Calculated properties

Formula	System	Functional	Remark	Fermi level above the amorphous Al2O3 VBM at which charge states +1 and 0 have equal formation energy [eV]
H_i near the a-Al2O3/a-SiO2 interface	1.5 Å into the amorphous SiO2 from interface 2, bonded to 1 O at charge +1, bonded to 1 Al at charge -1	r2SCAN meta-GGA	one site in one model; one charge is only metastable; the H stays a proton, with its electrons on the stack's own atoms; the same calculation in HSE06 missed its lab check	4.39